Task: estimate the r²SCAN+rVV10 result for ordered Zr₀.₅Hf₀.₅Si₀.₅Ge₀.₅ (space group #25).
Answer: density of states within about 0.2 eV of the Fermi level 0.370 states/eV per atom

Task: estimate the DFT-PBEsol result for Be₃ZnO₃Se (space group #6).
Answer: formation energy -1.84 eV per atom